Simulation summary

DFT-PBEsol run on Cr segregated at the Σ5 (210)[001] symmetric tilt grain boundary in bcc Mo, one impurity atom per 0.89 nm² (remark: only its sign in r2SCAN was checked against measurements; the fracture surfaces are metastable) finished: Rice-Wang change in work of separation per solute atom, solute at its most stable site on either fracture surface (negative if embrittling) = 0.22 eV
DFT-r2SCAN run on S at the coincidence-site-lattice interface Ru(0001)/bcc Ta(110), 0.76 nm² of interface per solute atom, supercell with 6:5 surface cells, rotation angle 19.5°, in-plane strains in Ta of 0.2% and -1.8% (remark: this method missed its lab check; an idealized interface, with no sites tried inside the Ta; the conductor would break within itself first) finished: effect of solute on work of separation, per solute atom, Rice-Wang (positive = cohesion-enhancing, negative = embrittling), Ta-side fracture surface carrying the solute = -3.99 eV, ΔW_sep (solute on the Ta fracture surface) = -0.84 J/m²
RPBE run on MnP-type NiSi with Ti substituted on Ni sites at the (110) twin boundary, one impurity atom per 0.68 nm² (remark: not checked against measurements; the fracture surfaces are metastable) finished: Rice-Wang change in work of separation per solute atom, solute left in its as-cleaved position (negative if embrittling) = 0.12 eV
DFT-PBEsol run on Ni solute at the Σ13 (320)/[001] symmetrical tilt grain boundary of fcc Cu, one impurity atom per 0.69 nm² (remark: only its sign in r2SCAN was checked against measurements) finished: Rice-Wang change in work of separation per solute atom, solute at its most stable site on either fracture surface (negative if embrittling) = 0.01 eV
DFT-r2SCAN run on F solute at the Σ5(310)[001] STGB in fcc Al, one impurity atom per 1.01 nm² (remark: only its sign was checked against measurements) finished: Rice-Wang change in work of separation per solute atom, solute at its most stable site on either fracture surface (negative if embrittling) = -1.38 eV, change in ideal work of separation per area, solute in its most stable free-surface site on either side = -0.22 J/m²
RPBE run on Mg on the Mo site at the coincidence interface between tetragonal MoSi₂(110) and Ti-terminated TiN(111), 0.71 nm² of interface per solute atom, surface cell ratio 4:9, relative rotation 0.1°, residual TiN strain 0.9% / 0.6% (remark: the same calculation in r2SCAN missed its lab check; an idealized interface, with no sites tried inside the TiN; the conductor would break within itself first) finished: ΔW_sep per solute atom (Rice-Wang), solute on the TiN fracture surface, negative for embrittlement = -0.75 eV
DFT-r2SCAN run on Mn substituting for Si at the coincidence interface of tetragonal MoSi2(110) with β-Si3N4(0001), one solute atom per 0.53 nm², matched at 3:1 surface cells, rotated by 29.9°, Si3N4 strained by 3.1% and 2.8% (remark: this method missed its lab check; an idealized interface, with no sites tried inside the Si3N4; the fracture surfaces are metastable; includes a transfer of charge that parted faces wouldn't have) finished: ΔW_sep per solute atom (Rice-Wang), solute on the Si₃N₄ fracture surface, negative for embrittlement = -0.17 eV, change in work of separation per unit area, solute on the Si₃N₄ fracture surface = -0.05 J/m²
DFT-r2SCAN run on interfacial Ni in the Rh(111)/Ta-TaN(0001) coincidence interface (Ta-terminated TaN, WC structure type), 1.00 nm² of interface per solute atom, surface cell ratio 16:13, relative rotation 13.9°, residual TaN strain 1.5% / 1.5% (remark: this method missed its lab check; an idealized interface, with no sites tried inside the TaN; the host has moments that may be an artifact; the conductor would break within itself first) finished: effect of solute on work of separation, per solute atom, Rice-Wang (positive = cohesion-enhancing, negative = embrittling), Rh-side fracture surface carrying the solute = -0.01 eV, ΔW_sep (solute on the Rh fracture surface) = 0.00 J/m²